First-principles data

r2SCAN meta-GGA gives ordered Nb₃In₀.₅Ga₀.₅ (Pm-3) (+2.4% strain applied along the [111] axis) (remark: doubtful: the cells may differ in a second way, such as a distortion that only some of them made, so their differences needn't come from the stated change) a shortest Nb nearest-neighbour distance of 2.550 angstrom and a distance from niobium to the furthest atom in its first coordination sphere of 3.295 angstrom. r2SCAN+D3(BJ) predicts that Hf₂NbSnS₈ (P2/m) has a shortest Nb nearest-neighbour distance of 2.477 angstrom and a distance from niobium to the furthest atom in its first coordination sphere of 2.495 angstrom. HSE06 hybrid DFT gives monoclinic AlNbO4 (C2/m) a shortest Nb nearest-neighbour distance of 1.780 angstrom and a distance from niobium to the furthest atom in its first coordination sphere of 2.305 angstrom. r2SCAN meta-GGA predicts that double perovskite Ca₂LaNbO₆ has a shortest Nb nearest-neighbour distance of 1.980 angstrom and a distance from niobium to the furthest atom in its first coordination sphere of 2.025 angstrom. r2SCAN meta-GGA gives V₉Nb₂ (C2/m) a shortest Nb nearest-neighbour distance of 2.653 angstrom and a distance from niobium to the furthest atom in its first coordination sphere of 2.685 angstrom. HSE06 hybrid DFT predicts that N-Nb₂O₅ has a shortest Nb nearest-neighbour distance of 1.735 angstrom. r2SCAN meta-GGA gives TiNb₁₁ (Cmmm) (remark: doubtful: the k-mesh, or the interpolation on it, may be too coarse) a shortest Nb nearest-neighbour distance of 2.827 angstrom.